Simulation summary

Na₃InPu₃Se₈ (R-3m)
functional: r²SCAN+rVV10
site moments (Pu): 4.61 μB

FePd₂Pt (P2₁/m)
functional: DFT-r2SCAN
site moments (Fe): 3.50 μB
site moments (Pt): 0.45 μB

Yb₂(CN₂)₃ (R-3c)
functional: DFT-r2SCAN
site moments (Yb): 0.85 μB

Zr₄CrZn₃ (P4/mmm)
functional: DFT-r2SCAN
site moments (Cr): 2.39 μB

Cs₂CuAmCl₆ (Fm-3m)
functional: r²SCAN+rVV10
site moments (Cu): -0.21 μB
site moments (Am): 5.94 μB

Tl₃Bi₂CrTe₆ (C2/m)
functional: r²SCAN+rVV10
site moments (Bi): 0.03 μB
site moments (Cr): 3.23 μB

Ca2Fe2Co3C4 (Fmmm)
functional: DFT-r2SCAN
site moments (Fe): -0.30 μB

La₄RuGa (C2/c)
functional: DFT-r2SCAN
site moments (Ru): 0.11 μB
site moments (Ga): -0.04 μB

CoSb₃(PO₄)₆ (P1)
functional: r²SCAN+U
site moments (Co): 3.14 μB

CrNi₁₄Ga (P4/mmm)
functional: DFT-r2SCAN
site moments (Cr): -2.63 μB

V₅Fe₄P₄ (I4/m)
functional: DFT-r2SCAN
site moments (Fe): 2.44 μB
site moments (P): -0.04 μB

Ca₃Ni₈Pd (R-3m)
functional: DFT-r2SCAN
site moments (Pd): 0.03 μB

C₂₀H₂₀MnN₂O₈ (P-1)
functional: r²SCAN+rVV10
site moments (Mn): 4.21 μB

Sc₃Co₂Pd (P4/mmm)
functional: DFT-r2SCAN
site moments (Co): 1.30 μB
site moments (Pd): 0.03 μB

C16H20CoN14 (P-1)
functional: r²SCAN+rVV10
site moments (Co): 2.52 μB

MnCu₃Zn₁₂ (P4/mmm)
functional: DFT-r2SCAN
site moments (Mn): 3.50 μB

KTl2MnCl6 (P-1)
functional: r²SCAN+U+rVV10
site moments (Mn): 3.75 μB

LaCeF6 (Amm2)
functional: r²SCAN+U
site moments (Ce): 0.95 μB

Sr₃SnN (Pm-3m)
functional: r²SCAN+rVV10
site moments (Sn): 0.21 μB

Rb₃Mg₂PuCl₉ (P-3m1)
functional: r²SCAN+U
site moments (Pu): 5.45 μB

YScMg (I4mm)
functional: DFT-r2SCAN
site moments (Y): 0.26 μB
site moments (Sc): 0.39 μB

NiIr₃ (P4/mmm)
functional: DFT-r2SCAN
site moments (Ni): 0.33 μB

EuMoO₄Cl (P-1)
functional: DFT-r2SCAN
site moments (Eu): 6.00 μB
site moments (Cl): -0.11 μB

Tl₃Mn₂NpSe₆ (C2/m)
functional: r²SCAN+rVV10
site moments (Mn): 4.22 μB
site moments (Np): 3.15 μB